{"compound": "Si(100)(2×1) with H–Si–Si–H dimers after replacement of H by I to a coverage of 0.8 × 10¹⁴ atoms/cm²", "system": "recoil ejection of I from the surface, outward normal impulse on an outermost iodine atom bound to 1 surface silicon atom, recoil energy 4.331 eV, one trajectory in a 1.18 nm² simulation cell at 0 K", "method": "r2SCAN molecular dynamics", "backward pull on the I atom 20.59 fs into the trajectory [eV/Å]": 1.81, "backward pull on the I atom 42.59 fs into the trajectory [eV/Å]": 1.94, "backward pull on the I atom 71.19 fs into the trajectory [eV/Å]": 1.76, "backward pull on the I atom 104.19 fs into the trajectory [eV/Å]": 1.31, "backward pull on the I atom 148.19 fs into the trajectory [eV/Å]": 0.44}